Within GGA-PBEsol, BaSO₃ (P2₁/m, No. 11) is found to have a density of 4.523 g/cc, an average nearest-neighbor distance ⟨dNN⟩ of 1.787 Å, a lattice parameter along the a axis of 4.622 Å, a b-axis length of 5.461 Å, a unit-cell parameter c of 6.578 Å and an angle between the a and c axes of the conventional cell of 106.0 °. As measured, it has a density of 4.44 g/cm³ (monoclinic, 298 K).